monoclinic ZrO2 (P21/c), Al on Zr's site next to Ge on Zr's site, charge 0, spin 1/2, about C1 symmetry, nucleus: O with 1 Al at 1.88 Å and 2 Zr at 2.02 to 2.15 Å, 2.61 Å from the atom with the most spin by DD-PBE0 on HSE06 geometries (remark: a lower, rearranged state exists) → isotropic ¹⁷O hyperfine coupling a -2.32 MHz, axial ¹⁷O hyperfine coupling b (A∥ = a + 2b) -3.60 MHz, quadrupole coupling eQVzz/h of ¹⁷O -0.94 MHz, net spin on the atom (in its Voronoi cell) 0.018 electrons
alpha-Al$_2$O$_3$, $\mathrm{Na_{Al}}$ center, charge 0, spin 1, about C1 symmetry, nucleus: O with 4 Al at 1.87 to 2.04 Å, 2.17 Å from the atom with the most spin by DD-PBE0 on HSE06 geometries → isotropic ¹⁷O hyperfine coupling a -30.0 MHz, axial ¹⁷O hyperfine coupling b (A∥ = a + 2b) -24.7 MHz, quadrupole coupling eQVzz/h of ¹⁷O -5.25 MHz, net spin on the atom (in its Voronoi cell) 0.290 electrons
rock-salt MgO, $\mathrm{F_{O}}$-$\mathrm{Ti_{Mg}}$ pair, charge +1, spin 1, about C4v symmetry, nucleus: O with 6 Mg at 2.09 to 2.11 Å, 4.69 Å from the atom with the most spin, mean of 4 alike by HSE06 hybrid DFT → isotropic ¹⁷O hyperfine coupling a -0.26 MHz, axial ¹⁷O hyperfine coupling b (A∥ = a + 2b) -0.12 MHz, quadrupole coupling eQVzz/h of ¹⁷O 0.12 MHz, net spin on the atom (in its Voronoi cell) 0.001 electrons
orthorhombic HfO$_2$ (hafnium oxide) (#29), $\mathrm{Y_{Hf}}$-$\mathrm{Zr_{Hf}}$ pair, charge +1, spin 1, about C1 symmetry, nucleus: O with 3 Hf at 2.06 to 2.30 Å and 1 O at 2.31 Å, 2.81 Å from the atom with the most spin by PBEsol on HSE06 geometries (remark: the electron may be partly the host's own) → isotropic ¹⁷O hyperfine coupling a -13.3 MHz, axial ¹⁷O hyperfine coupling b (A∥ = a + 2b) -25.7 MHz, quadrupole coupling eQVzz/h of ¹⁷O -5.07 MHz, net spin on the atom (in its Voronoi cell) 0.339 electrons